Relaxed structures from a DFT study of Co on Mo's site beside an adatom of H in free-standing monolayer 2H-MoS2

They can include metastable forms and reference structures, such as a clean host or a free molecule. Learned potentials proposed many of the starting structures, and made any amorphous part.

A slab (CoHMo35S72, charge +2), relaxed in r2SCAN+rVV10:
109
Lattice="19.0338 0 0 -9.5169 16.4837 0 0 0 19" pbc="T T F"
S 0.024 1.831 7.294
S 3.205 1.85 7.278
S 6.366 1.839 7.308
S 9.531 1.835 7.332
S -1.59 4.554 7.329
S 1.596 4.6 7.293
S 4.777 4.592 7.308
S 7.944 4.585 7.325
S 11.108 4.576 7.339
S 14.273 4.555 7.345
S -3.18 7.313 7.329
S -0.003 7.326 7.316
S 3.181 7.333 7.32
S 6.355 7.335 7.332
S 9.518 7.331 7.338
S 12.683 7.321 7.335
S -4.772 10.072 7.328
S -1.59 10.07 7.324
S 1.592 10.076 7.332
S 11.082 10.081 7.344
S -6.367 12.828 7.328
S -3.173 12.817 7.315
S 0.006 12.823 7.332
S -7.918 15.588 7.295
S -4.734 15.565 7.293
S -1.575 15.571 7.32
S 12.702 1.827 7.366
S 15.861 1.762 7.404
S 4.768 10.083 7.351
S 7.933 10.085 7.364
S 3.186 12.828 7.368
S 6.358 12.844 7.425
S 9.457 12.854 7.402
S 1.6 15.57 7.352
S 4.786 15.567 7.425
S 8.032 15.625 7.659
Co 0.249 0.144 8.696
Mo 3.192 0.008 8.832
Mo 1.603 2.759 8.832
Mo 6.347 0.009 8.866
Mo 9.514 0.004 8.891
Mo 12.676 0.005 8.935
Mo -1.566 2.73 8.896
Mo 11.103 2.75 8.904
Mo 14.281 2.744 8.931
Mo 4.772 2.755 8.857
Mo 7.937 2.751 8.88
Mo 0.007 5.488 8.867
Mo 3.182 5.491 8.866
Mo 6.352 5.497 8.879
Mo 9.521 5.496 8.892
Mo 12.691 5.492 8.897
Mo 15.859 5.478 8.888
Mo -1.589 8.234 8.878
Mo 1.585 8.234 8.878
Mo 4.762 8.236 8.891
Mo 7.934 8.24 8.903
Mo 11.103 8.243 8.897
Mo 14.271 8.238 8.886
Mo -3.18 10.989 8.877
Mo -0.005 10.986 8.884
Mo 3.168 10.982 8.907
Mo 6.343 10.974 8.935
Mo 9.518 10.994 8.93
Mo 12.675 10.993 8.888
Mo -4.76 13.745 8.867
Mo -1.592 13.738 8.878
Mo 1.579 13.735 8.907
Mo -7.935 13.76 8.895
Mo 4.744 13.727 8.964
Mo 7.896 13.704 9.053
Mo 6.301 16.468 9.054
S 0.023 1.724 10.316
S -8.012 15.64 10.314
S 3.179 1.834 10.399
S 6.344 1.836 10.427
S -1.565 4.573 10.433
S 1.594 4.564 10.416
S 4.763 4.575 10.427
S 7.931 4.578 10.442
S -3.17 7.32 10.439
S -0.001 7.316 10.431
S 3.169 7.311 10.435
S 6.344 7.314 10.45
S -4.762 10.077 10.439
S -1.595 10.068 10.435
S 1.572 10.057 10.445
S -6.338 12.84 10.432
S -3.181 12.824 10.431
S -0.021 12.815 10.446
S -4.766 15.58 10.416
S -1.6 15.571 10.435
S 9.507 1.836 10.45
S 12.674 1.848 10.482
S 15.87 1.859 10.517
S 11.101 4.585 10.456
S 14.277 4.592 10.466
S 9.521 7.32 10.455
S 12.692 7.327 10.451
S 4.741 10.044 10.467
S 7.938 10.05 10.481
S 11.116 10.066 10.464
S 6.288 12.749 10.534
S 3.134 12.798 10.484
S 9.546 12.812 10.516
S 1.552 15.566 10.468
S 4.669 15.554 10.534
S 7.789 15.483 10.791
H 6.941 14.986 11.722

A slab (CoHMo35S72, charge +2), relaxed in r2SCAN+rVV10:
109
Lattice="19.0338 0 0 -9.5169 16.4837 0 0 0 19" pbc="T T F"
S 6.321 1.846 7.74
S 9.517 1.839 7.727
S 12.713 1.846 7.74
S 7.925 4.572 7.73
S 11.109 4.572 7.73
S -3.166 7.311 7.742
S 3.166 7.311 7.742
S 6.34 7.307 7.72
S 9.517 7.306 7.711
S 12.694 7.307 7.719
S 7.927 10.046 7.692
S 11.107 10.046 7.692
S -4.754 10.06 7.706
S -1.585 10.066 7.721
S 1.585 10.066 7.721
S 4.754 10.06 7.706
S -6.33 12.799 7.679
S -3.17 12.823 7.703
S 0 12.826 7.711
S 3.171 12.823 7.703
S 6.33 12.799 7.679
S 9.517 12.78 7.664
S -7.94 15.544 7.687
S 7.941 15.545 7.688
S -4.776 15.585 7.72
S -1.593 15.582 7.719
S 1.593 15.582 7.719
S 4.777 15.585 7.72
S 3.101 1.867 7.809
S 15.932 1.868 7.808
S -1.567 4.552 7.832
S 1.566 4.551 7.833
S 4.745 4.565 7.761
S 14.288 4.565 7.76
S 0 7.309 7.764
S 0 1.71 8.093
Co 9.518 16.176 9.092
Mo 9.517 10.969 9.241
Mo 7.928 13.708 9.22
Mo 11.106 13.708 9.22
Mo 6.333 0.009 9.28
Mo 9.517 0.005 9.277
Mo 12.701 0.01 9.28
Mo 4.749 2.741 9.33
Mo 7.928 2.745 9.29
Mo 11.106 2.745 9.29
Mo 14.284 2.742 9.329
Mo 3.185 5.505 9.33
Mo 6.346 5.49 9.295
Mo 9.517 5.487 9.281
Mo 12.687 5.491 9.294
Mo 15.849 5.506 9.329
Mo 4.764 8.241 9.278
Mo 7.931 8.23 9.265
Mo 11.102 8.23 9.265
Mo 14.269 8.241 9.278
Mo -1.589 8.251 9.298
Mo 1.589 8.251 9.299
Mo -3.177 10.993 9.265
Mo 0 10.996 9.272
Mo 3.178 10.993 9.265
Mo 6.351 10.979 9.251
Mo 12.683 10.979 9.251
Mo -4.767 13.732 9.255
Mo -1.591 13.743 9.266
Mo 1.591 13.743 9.266
Mo 4.767 13.732 9.255
Mo -6.364 16.472 9.29
Mo 6.364 16.473 9.29
Mo 0 5.517 9.369
Mo -1.596 2.798 9.473
Mo 1.595 2.797 9.474
S -8.023 15.588 10.708
S 8.023 15.589 10.708
S 9.517 1.827 10.843
S 7.938 4.577 10.847
S 11.096 4.577 10.847
S 6.354 7.332 10.838
S 9.517 7.324 10.828
S 12.679 7.332 10.837
S -4.769 10.083 10.821
S -1.593 10.098 10.834
S 1.593 10.098 10.834
S 4.769 10.083 10.821
S 7.935 10.068 10.811
S 11.098 10.067 10.811
S -6.359 12.814 10.803
S -3.18 12.825 10.818
S 0 12.831 10.823
S 3.18 12.825 10.818
S 6.359 12.815 10.803
S 9.517 12.805 10.785
S -4.768 15.548 10.825
S 4.769 15.548 10.825
S -1.59 15.567 10.83
S 1.591 15.567 10.829
S 3.189 1.803 10.924
S 6.356 1.821 10.86
S 12.677 1.822 10.859
S 15.844 1.804 10.923
S 4.782 4.585 10.877
S 14.251 4.585 10.876
S -1.629 4.687 10.942
S 1.628 4.686 10.942
S -3.191 7.361 10.858
S 0 7.382 10.881
S 3.191 7.361 10.859
H -0.007 0.927 11.317
S -0.002 2.273 11.336

A slab (CoHMo35S72, charge +2, net moment 2 μB), relaxed in r2SCAN+rVV10:
109
Lattice="19.0338 0 0 -9.5169 16.4837 0 0 0 19" pbc="T T F"
S 0.007 1.787 7.33
S 3.198 1.843 7.286
S 6.367 1.838 7.313
S 9.529 1.836 7.345
S -1.596 4.551 7.338
S 1.584 4.577 7.309
S 4.769 4.591 7.319
S 7.939 4.591 7.337
S -3.179 7.313 7.344
S -0.001 7.315 7.336
S 3.179 7.328 7.337
S 6.353 7.343 7.346
S -4.766 10.071 7.34
S -1.582 10.064 7.338
S 1.597 10.074 7.349
S -6.348 12.818 7.332
S -3.157 12.809 7.322
S 0.017 12.818 7.346
S -7.844 15.552 7.263
S -4.699 15.552 7.287
S -1.561 15.565 7.328
S 12.689 1.826 7.381
S 15.836 1.782 7.419
S 11.103 4.583 7.354
S 14.266 4.564 7.364
S 9.514 7.342 7.353
S 12.68 7.33 7.35
S 4.771 10.091 7.368
S 7.932 10.102 7.378
S 11.083 10.094 7.356
S 3.193 12.831 7.387
S 6.363 12.866 7.441
S 9.458 12.873 7.407
S 1.602 15.568 7.366
S 4.783 15.576 7.438
S 8.064 15.678 7.716
Co 0.387 0.084 8.704
Mo 1.591 2.737 8.844
Mo -6.287 16.468 8.825
Mo 6.362 0.003 8.868
Mo 9.516 0.004 8.9
Mo 4.772 2.749 8.859
Mo 17.415 2.739 8.91
Mo 7.933 2.752 8.885
Mo 11.096 2.754 8.915
Mo 14.256 2.753 8.946
Mo 0.002 5.474 8.882
Mo 3.171 5.481 8.876
Mo 6.347 5.5 8.887
Mo 9.515 5.505 8.901
Mo 12.683 5.502 8.909
Mo 15.862 5.484 8.903
Mo -1.588 8.23 8.891
Mo 1.588 8.231 8.891
Mo 4.76 8.239 8.903
Mo 14.272 8.242 8.898
Mo 7.932 8.251 8.914
Mo 11.1 8.255 8.907
Mo -6.35 10.995 8.896
Mo -3.171 10.986 8.887
Mo 0.001 10.983 8.896
Mo 3.171 10.984 8.921
Mo 6.345 10.99 8.947
Mo 9.52 11.011 8.936
Mo -4.739 13.739 8.868
Mo -1.582 13.733 8.886
Mo 1.583 13.735 8.921
Mo -7.914 13.766 8.888
Mo 12.668 0.003 8.951
Mo 4.746 13.739 8.981
Mo 15.788 0.014 9.074
Mo 7.905 13.735 9.058
S -0.005 1.674 10.311
S -7.94 15.63 10.325
S 3.179 1.818 10.395
S 6.341 1.832 10.427
S 1.585 4.538 10.425
S 4.757 4.567 10.429
S 7.925 4.581 10.445
S -3.171 7.322 10.45
S 0.001 7.306 10.438
S 3.168 7.303 10.442
S -4.757 10.08 10.447
S -1.59 10.064 10.443
S -6.326 12.843 10.433
S -3.171 12.821 10.435
S -4.739 15.57 10.42
S -1.593 15.567 10.44
S 9.5 1.837 10.455
S 12.657 1.849 10.494
S 15.845 1.887 10.534
S -1.57 4.57 10.454
S 11.093 4.592 10.462
S 14.267 4.604 10.473
S 6.343 7.319 10.455
S 9.518 7.331 10.461
S 12.687 7.337 10.458
S 1.576 10.055 10.456
S 4.746 10.051 10.477
S 7.942 10.068 10.488
S 11.115 10.082 10.47
S -0.015 12.812 10.454
S 3.139 12.801 10.496
S 6.303 12.772 10.544
S 9.556 12.838 10.514
S 1.549 15.565 10.479
S 4.661 15.561 10.561
S 7.799 15.523 10.785
H 6.978 15.02 11.737

A slab (CoHMo35S72, charge +2, net moment 2 μB), relaxed in r2SCAN+rVV10:
109
Lattice="19.0338 0 0 -9.5169 16.4837 0 0 0 19" pbc="T T F"
S 6.332 7.307 7.742
S 9.51 7.309 7.732
S 12.691 7.31 7.739
S 11.109 10.048 7.707
S -4.742 10.053 7.721
S -1.574 10.062 7.741
S 1.591 10.065 7.745
S 4.76 10.067 7.732
S 7.924 10.056 7.714
S -6.301 12.775 7.682
S -3.154 12.815 7.718
S 0.011 12.824 7.735
S 3.182 12.829 7.733
S 6.346 12.823 7.706
S 9.52 12.789 7.682
S -7.874 15.499 7.666
S -4.759 15.574 7.731
S -1.588 15.578 7.739
S 1.594 15.582 7.744
S 4.778 15.593 7.739
S 7.974 15.584 7.736
S 6.311 1.839 7.758
S 9.508 1.837 7.75
S 12.7 1.847 7.767
S 3.085 1.857 7.819
S 15.901 1.882 7.832
S -1.576 4.553 7.848
S 4.73 4.559 7.781
S 7.913 4.57 7.751
S 11.1 4.574 7.752
S 14.281 4.579 7.782
S -3.163 7.314 7.762
S 0.002 7.303 7.789
S 3.162 7.306 7.767
S 1.55 4.535 7.855
S -0.032 1.654 8.159
Co 9.642 16.089 9.111
Mo -7.888 13.686 9.222
Mo 7.944 13.731 9.242
Mo 6.336 0.001 9.296
Mo 9.514 0.003 9.298
Mo 12.698 0.005 9.304
Mo 15.849 0.031 9.315
Mo 4.736 2.731 9.343
Mo 7.916 2.742 9.307
Mo 11.093 2.749 9.31
Mo 3.172 5.497 9.349
Mo 6.335 5.487 9.312
Mo 9.506 5.489 9.298
Mo 12.679 5.496 9.313
Mo -1.587 8.249 9.318
Mo 1.591 8.249 9.32
Mo 4.762 8.242 9.299
Mo 7.927 8.235 9.282
Mo 11.099 8.235 9.279
Mo 14.27 8.241 9.294
Mo -3.168 10.988 9.28
Mo 0.006 10.994 9.293
Mo 3.183 10.994 9.287
Mo 6.356 10.995 9.272
Mo 9.522 10.972 9.254
Mo 12.696 10.969 9.262
Mo -4.752 13.717 9.265
Mo -1.582 13.738 9.284
Mo 1.596 13.745 9.288
Mo 4.779 13.745 9.28
Mo -6.361 16.452 9.291
Mo 14.262 2.76 9.351
Mo -3.187 5.517 9.35
Mo -0.01 5.51 9.391
Mo 1.572 2.774 9.482
Mo 17.396 2.815 9.499
S -7.976 15.529 10.73
S 8.053 15.638 10.718
S 9.512 7.329 10.84
S 12.675 7.339 10.85
S -4.761 10.079 10.834
S 4.776 10.088 10.837
S 7.94 10.077 10.823
S 11.102 10.072 10.821
S -6.335 12.796 10.816
S -3.171 12.819 10.832
S 0.006 12.829 10.84
S 3.191 12.829 10.835
S 6.379 12.837 10.822
S 9.533 12.812 10.793
S -4.766 15.537 10.833
S -1.591 15.562 10.846
S 1.589 15.568 10.849
S 3.17 1.784 10.927
S 6.342 1.815 10.872
S 9.505 1.827 10.858
S 12.663 1.826 10.876
S 15.806 1.816 10.946
S 4.768 4.573 10.889
S 7.926 4.576 10.86
S 11.086 4.582 10.861
S 14.243 4.601 10.894
S 6.349 7.331 10.851
S -3.192 7.367 10.876
S 0.001 7.376 10.897
S 3.188 7.353 10.875
S -1.587 10.095 10.85
S 1.598 10.096 10.853
S 4.771 15.556 10.856
S -1.64 4.695 10.974
S 1.616 4.661 10.957
H -0.055 0.892 11.246
S -0.033 2.237 11.334

A slab (CoHMo35S72, net moment 2 μB), relaxed in r2SCAN+rVV10:
109
Lattice="19.0338 0 0 -9.5169 16.4837 0 0 0 19" pbc="T T F"
S 3.192 1.842 7.294
S 6.362 1.831 7.327
S 0.011 1.868 7.299
S -1.597 4.58 7.339
S 1.591 4.618 7.305
S 4.768 4.592 7.327
S 7.939 4.582 7.347
S -0.002 7.337 7.339
S 3.178 7.342 7.342
S -1.584 10.073 7.348
S -6.349 12.809 7.339
S -3.163 12.812 7.339
S -7.892 15.558 7.299
S -4.721 15.551 7.304
S -1.568 15.563 7.342
S 9.529 1.829 7.356
S 12.695 1.819 7.389
S 15.849 1.778 7.417
S 11.107 4.574 7.363
S 14.272 4.562 7.37
S -3.178 7.323 7.351
S 6.35 7.336 7.355
S 9.515 7.33 7.363
S 12.685 7.323 7.36
S -4.763 10.068 7.351
S 1.593 10.083 7.357
S 4.764 10.088 7.376
S 7.924 10.083 7.389
S 11.088 10.077 7.37
S 0.013 12.821 7.357
S 3.192 12.831 7.397
S 9.465 12.835 7.416
S 6.363 12.851 7.443
S 1.602 15.565 7.376
S 4.795 15.567 7.443
S 8.11 15.671 7.733
Co 0.383 0.221 8.7
Mo 1.591 2.784 8.837
Mo -6.31 16.468 8.837
Mo 7.932 2.746 8.898
Mo 11.1 2.746 8.926
Mo 14.269 2.747 8.949
Mo 4.765 2.75 8.867
Mo 17.426 2.763 8.903
Mo -3.171 5.495 8.91
Mo 0.005 5.498 8.885
Mo 3.174 5.5 8.883
Mo 6.345 5.495 8.898
Mo 9.517 5.494 8.913
Mo 12.689 5.494 8.919
Mo -4.759 8.241 8.91
Mo -1.588 8.242 8.901
Mo 1.586 8.243 8.901
Mo 4.757 8.24 8.913
Mo 7.93 8.238 8.925
Mo 11.103 8.24 8.919
Mo -6.343 10.988 8.91
Mo -3.172 10.986 8.901
Mo -0.001 10.987 8.91
Mo 3.168 10.985 8.933
Mo 9.515 10.982 8.949
Mo -4.752 13.737 8.885
Mo -1.585 13.734 8.901
Mo 1.581 13.734 8.933
Mo 11.106 13.708 8.902
Mo -3.166 16.481 8.883
Mo -0.001 16.482 8.914
Mo 6.335 10.979 8.958
Mo 4.752 13.732 8.989
Mo 3.16 16.479 8.958
Mo 15.811 0.005 9.066
Mo 7.911 13.689 9.066
S 0.014 1.737 10.314
S -8.005 15.627 10.313
S 3.164 1.826 10.396
S 6.333 1.83 10.438
S 1.587 4.569 10.433
S 4.753 4.568 10.438
S -4.766 15.572 10.433
S 9.502 1.832 10.468
S 12.671 1.842 10.501
S 15.867 1.88 10.526
S -1.567 4.585 10.456
S 7.924 4.574 10.458
S 11.098 4.583 10.475
S 14.276 4.596 10.481
S -3.168 7.327 10.464
S 0.001 7.321 10.451
S 3.166 7.314 10.455
S 6.338 7.312 10.468
S 9.519 7.319 10.475
S 12.693 7.327 10.472
S 4.74 10.047 10.491
S -4.754 10.075 10.464
S -1.59 10.07 10.46
S 1.573 10.061 10.471
S 7.932 10.05 10.5
S 11.119 10.064 10.481
S -6.329 12.833 10.456
S -3.176 12.822 10.451
S -0.016 12.814 10.471
S 3.141 12.802 10.507
S 9.563 12.799 10.526
S -1.599 15.567 10.455
S 1.555 15.564 10.491
S 6.301 12.759 10.561
S 4.684 15.559 10.562
S 7.843 15.516 10.759
H 7.005 15.032 11.706

A slab (CoHMo35S72), relaxed in r2SCAN+rVV10:
109
Lattice="19.0338 0 0 -9.5169 16.4837 0 0 0 19" pbc="T T F"
S 3.189 1.842 7.324
S 0.033 1.974 7.273
S 4.775 4.592 7.347
S 1.608 4.667 7.315
S 6.356 1.826 7.357
S 9.537 1.822 7.381
S 12.722 1.811 7.41
S 15.895 1.751 7.434
S 14.29 4.548 7.388
S -1.589 4.601 7.363
S 7.946 4.57 7.371
S 11.12 4.56 7.386
S -3.177 7.33 7.373
S 6.353 7.326 7.377
S 9.523 7.312 7.387
S 12.695 7.309 7.384
S -0.002 7.363 7.354
S 3.183 7.359 7.359
S -4.769 10.074 7.378
S -1.593 10.089 7.373
S 1.59 10.096 7.379
S 4.763 10.084 7.395
S 7.921 10.055 7.412
S 11.095 10.055 7.399
S -6.384 12.818 7.374
S -3.189 12.827 7.375
S 0.004 12.832 7.384
S 3.195 12.831 7.419
S 9.466 12.778 7.439
S -8.007 15.598 7.386
S -4.779 15.562 7.351
S -1.588 15.569 7.375
S 1.611 15.566 7.403
S 6.373 12.824 7.466
S 4.825 15.554 7.473
S 8.157 15.624 7.782
Co 0.285 0.393 8.741
Mo 3.145 -0.001 8.885
Mo 6.324 0 8.917
Mo 7.937 2.738 8.924
Mo 11.117 2.735 8.948
Mo -1.543 2.767 8.911
Mo 1.602 2.839 8.853
Mo 4.762 2.756 8.894
Mo -3.168 5.497 8.93
Mo 0.015 5.531 8.9
Mo 3.187 5.521 8.902
Mo 6.351 5.487 8.92
Mo 9.527 5.478 8.936
Mo 12.705 5.477 8.941
Mo -4.757 8.24 8.935
Mo 4.76 8.241 8.934
Mo 7.933 8.216 8.949
Mo 11.112 8.218 8.944
Mo -1.587 8.254 8.923
Mo 1.586 8.257 8.921
Mo -3.183 10.994 8.93
Mo -0.006 10.998 8.934
Mo 12.687 10.987 8.94
Mo -4.788 13.746 8.922
Mo -1.597 13.741 8.931
Mo 11.045 13.667 8.948
Mo -0.001 16.481 8.94
Mo 14.307 2.733 8.966
Mo 9.512 10.943 8.978
Mo 3.17 10.986 8.955
Mo 6.331 10.959 8.982
Mo 1.584 13.735 8.957
Mo 4.765 13.716 9.011
Mo 3.184 16.477 8.979
Mo 7.939 13.628 9.095
Mo 6.363 16.45 9.078
S -8.135 15.652 10.317
S 0.063 1.849 10.365
S 3.154 1.846 10.427
S 6.329 1.832 10.466
S 9.513 1.826 10.493
S 12.701 1.836 10.519
S 15.917 1.849 10.534
S -1.555 4.599 10.464
S 1.602 4.619 10.454
S 4.756 4.574 10.462
S 7.93 4.564 10.482
S 11.113 4.568 10.497
S 14.296 4.578 10.502
S -3.164 7.33 10.485
S 0.002 7.341 10.474
S 3.17 7.329 10.477
S 6.339 7.302 10.491
S 9.526 7.299 10.499
S 12.704 7.31 10.495
S 4.737 10.041 10.516
S 7.924 10.02 10.527
S 11.126 10.036 10.508
S -4.758 10.074 10.492
S -1.595 10.081 10.484
S 1.572 10.071 10.493
S -6.358 12.832 10.496
S -3.195 12.832 10.479
S -0.02 12.823 10.496
S 3.146 12.802 10.53
S -4.813 15.583 10.466
S -1.611 15.572 10.482
S 1.569 15.566 10.512
S 6.304 12.73 10.59
S 9.56 12.732 10.573
S 4.72 15.552 10.568
S 7.868 15.456 10.789
H 7.008 14.997 11.727

A slab (CoHMo35S72, net moment 2 μB), relaxed in r2SCAN+rVV10:
109
Lattice="19.0338 0 0 -9.5169 16.4837 0 0 0 19" pbc="T T F"
S 6.336 7.311 7.749
S 9.517 7.311 7.739
S 12.698 7.311 7.749
S -4.745 10.058 7.734
S 4.746 10.058 7.734
S 7.923 10.052 7.719
S 11.112 10.053 7.719
S -6.312 12.793 7.699
S -3.161 12.818 7.733
S 0 12.82 7.741
S 3.162 12.818 7.733
S 6.313 12.793 7.699
S 9.517 12.791 7.69
S -7.905 15.535 7.703
S 7.906 15.536 7.703
S -4.754 15.579 7.738
S -1.586 15.575 7.747
S 1.587 15.575 7.747
S 4.755 15.579 7.739
S 6.327 1.842 7.771
S 9.517 1.836 7.757
S 12.708 1.842 7.771
S 3.119 1.87 7.83
S 15.916 1.87 7.83
S 4.742 4.575 7.789
S 7.925 4.574 7.759
S 11.11 4.574 7.759
S 14.293 4.575 7.789
S -3.16 7.312 7.771
S 0 7.302 7.798
S 3.16 7.312 7.771
S -1.58 10.062 7.75
S 1.581 10.062 7.75
S -1.562 4.544 7.855
S 1.563 4.545 7.855
S 0 1.613 8.188
Co 9.517 16.016 9.107
Mo -7.901 13.703 9.235
Mo 7.902 13.703 9.235
Mo 3.198 0.007 9.307
Mo 9.517 0 9.306
Mo 15.836 0.007 9.307
Mo 7.931 2.745 9.316
Mo 11.104 2.745 9.317
Mo 6.346 5.494 9.321
Mo 9.517 5.491 9.307
Mo 12.689 5.494 9.322
Mo -4.758 8.243 9.306
Mo 4.759 8.243 9.306
Mo 7.93 8.236 9.29
Mo 11.104 8.236 9.29
Mo -1.587 8.25 9.329
Mo 1.588 8.25 9.329
Mo -6.339 10.98 9.276
Mo -3.17 10.989 9.294
Mo 0 10.993 9.303
Mo 3.171 10.989 9.294
Mo 6.34 10.98 9.276
Mo 9.517 10.974 9.261
Mo -4.757 13.728 9.28
Mo -1.585 13.738 9.295
Mo 1.585 13.738 9.295
Mo 4.758 13.728 9.28
Mo -3.172 16.481 9.308
Mo 3.173 16.481 9.308
Mo 4.758 2.75 9.353
Mo 14.276 2.75 9.354
Mo -3.176 5.511 9.359
Mo 0 5.508 9.399
Mo 3.177 5.511 9.359
Mo -1.614 2.798 9.494
Mo 1.614 2.798 9.494
S -8.002 15.582 10.722
S 8.003 15.582 10.722
S -4.764 10.083 10.848
S 4.765 10.083 10.848
S 7.935 10.077 10.83
S 11.099 10.077 10.83
S -6.35 12.815 10.828
S -3.176 12.821 10.844
S 3.176 12.821 10.844
S 6.351 12.815 10.828
S 9.517 12.817 10.793
S 3.211 1.797 10.938
S 6.36 1.82 10.881
S 9.517 1.826 10.869
S 12.674 1.82 10.881
S 15.824 1.797 10.938
S 4.779 4.59 10.9
S 7.938 4.579 10.87
S 11.097 4.579 10.87
S 14.255 4.59 10.9
S 6.353 7.337 10.861
S 9.517 7.331 10.851
S 12.681 7.337 10.861
S -3.187 7.361 10.887
S 0 7.374 10.908
S 3.188 7.361 10.887
S -1.59 10.094 10.865
S 1.59 10.094 10.865
S 0 12.826 10.854
S -4.758 15.543 10.855
S 4.759 15.543 10.855
S -1.585 15.562 10.86
S 1.586 15.562 10.86
S -1.626 4.674 10.977
S 1.627 4.674 10.977
H 0.001 0.848 11.16
S 0 2.19 11.31

A slab (CoHMo35S72, net moment 4 μB), relaxed in r2SCAN+rVV10:
109
Lattice="19.0338 0 0 -9.5169 16.4837 0 0 0 19" pbc="T T F"
S 6.367 1.835 7.327
S 9.528 1.831 7.341
S 3.207 1.851 7.313
S -1.586 4.582 7.334
S 1.596 4.605 7.315
S 4.773 4.594 7.327
S 7.942 4.585 7.336
S 11.11 4.577 7.346
S -3.177 7.321 7.342
S -0.003 7.331 7.334
S 3.174 7.334 7.333
S 6.351 7.335 7.341
S 9.519 7.331 7.346
S 12.688 7.325 7.345
S -4.764 10.071 7.342
S -1.591 10.07 7.337
S 1.581 10.073 7.341
S -6.34 12.818 7.334
S -3.169 12.814 7.334
S -0.002 12.815 7.341
S -4.729 15.562 7.315
S -1.577 15.564 7.333
S 0.023 1.84 7.352
S 12.694 1.822 7.363
S 15.863 1.791 7.387
S 14.277 4.566 7.352
S 4.751 10.071 7.351
S 7.926 10.08 7.363
S 11.094 10.08 7.352
S 3.164 12.815 7.363
S 6.325 12.813 7.383
S 9.483 12.84 7.387
S -7.91 15.581 7.351
S 1.581 15.561 7.351
S 4.743 15.553 7.383
S 7.998 15.606 7.623
Co 0.285 0.163 8.842
Mo 3.236 0.019 8.87
Mo 6.357 -0.001 8.884
Mo 11.104 2.747 8.906
Mo 14.273 2.746 8.922
Mo -1.585 2.772 8.897
Mo 1.635 2.791 8.87
Mo 4.782 2.76 8.878
Mo 7.941 2.75 8.89
Mo -3.169 5.492 8.901
Mo 0.006 5.499 8.888
Mo 3.179 5.504 8.884
Mo 6.353 5.5 8.89
Mo 9.522 5.497 8.898
Mo 12.692 5.494 8.903
Mo -4.759 8.24 8.899
Mo -1.589 8.24 8.894
Mo 1.583 8.24 8.892
Mo 4.755 8.237 8.898
Mo 7.932 8.241 8.906
Mo 11.105 8.243 8.903
Mo -6.344 10.991 8.901
Mo -3.175 10.986 8.894
Mo -0.008 10.984 8.896
Mo 3.158 10.977 8.909
Mo 6.322 10.97 8.926
Mo 9.516 10.987 8.922
Mo -7.908 13.723 8.896
Mo -4.751 13.737 8.887
Mo -1.588 13.733 8.892
Mo 1.569 13.729 8.909
Mo 4.731 13.72 8.942
Mo -0.005 16.482 8.898
Mo 3.145 16.473 8.926
Mo 7.868 13.656 8.989
Mo 6.245 16.468 8.989
S 0.031 1.79 10.368
S 3.202 1.847 10.428
S 6.355 1.835 10.439
S 1.598 4.589 10.445
S 4.768 4.585 10.44
S 7.935 4.58 10.448
S -0.001 7.325 10.447
S 3.168 7.321 10.449
S -3.173 12.819 10.447
S -7.95 15.614 10.367
S -4.743 15.571 10.444
S -1.591 15.565 10.449
S 9.513 1.832 10.454
S 12.676 1.836 10.472
S 15.867 1.851 10.483
S -1.57 4.586 10.456
S 11.104 4.582 10.457
S 14.277 4.586 10.464
S -3.171 7.325 10.454
S 6.344 7.321 10.454
S 9.521 7.324 10.457
S 12.691 7.326 10.457
S 4.735 10.046 10.469
S -4.758 10.073 10.454
S -1.593 10.069 10.451
S 1.57 10.061 10.457
S 7.929 10.059 10.472
S 11.111 10.069 10.464
S -6.329 12.83 10.456
S -0.018 12.811 10.457
S 3.134 12.798 10.476
S 6.281 12.757 10.52
S 9.538 12.815 10.483
S 4.672 15.543 10.52
S 1.552 15.559 10.469
S 7.843 15.517 10.578
H 7.167 15.126 11.687
